Computed values

Crystal & System & Method & Remark & Ionisation energy (from the bulk band edge, polarization's positive face) [eV] & Ionisation energy (from the bulk band edge, polarization's negative face) [eV] \\
\hline
a free-standing (011) film of 4 cation layers cut from polar orthorhombic (Pca21) Hf0.5Zr0.5O2 & polar axis c, Hf and Zr in alternate planes, with 1 × (F⁻ added on the positive face and O replaced by F on the negative face) per 37 Å² cell & r²SCAN+rVV10 & the same calculation in HSE06 missed its lab check; the k-mesh can miss a band edge & 8.55 & 6.68 \\